time-dependent r2SCAN run on GaMo4Se4S4 (F-43m) finished: main EELS peak energy (TDDFT) = 22.1 eV
time-dependent r2SCAN run on Mg2Si (Fm-3m) finished: main EELS peak energy (TDDFT) = 13.2 eV